| compound | space group | system | method | electronic DOS in a window of about ±0.4 eV centered on the Fermi energy [states/eV per atom] |
|---|---|---|---|---|
| Nb4O5 | P42/nmc, #137 | Cu_Nb, site fraction 1/16 | DFT-PBEsol | 0.350 |